Task: estimate the r2SCAN result for InAl4N5 (space group R-3m) (-1.6% biaxial strain in the (0001) plane).
Answer: strain energy 10.28 meV atom⁻¹ and average in-plane normal stress (+ tensile, − compressive) -11.35 GPa

Task: estimate the r2SCAN result for AlGaIn₂P₄ (space group #6) (uniaxial strain ∥ [010]: -3%).
Answer: strain energy 7.551 meV atom⁻¹ and uniaxial stress (tension positive) -3.548 GPa